Li6Ni5Al8O20 (Cm, #8)
functional: r2SCAN+U
net magnetic moment μ: 0.00 μB/atom

CsPdF6 (R-3, #148)
functional: r2SCAN
net magnetic moment μ: 0.12 μB/atom